Fe2GaB2 (space group I41/amd) by DFT-r2SCAN => lead of the lowest order, collinear or not, over parallel spins 0.0 meV per magnetic atom
BaCo3N2 (space group P-3m1) by DFT-r2SCAN => lead of the lowest order, collinear or not, over parallel spins 21 meV per magnetic atom
Zr4Mn3Fe3Si2 (space group P-6m2) by DFT-r2SCAN => lead of the lowest order, collinear or not, over parallel spins 45 meV per magnetic atom
MnNiSi (space group P-62m) by DFT-r2SCAN => lead of the lowest order, collinear or not, over parallel spins 0.0 meV per magnetic atom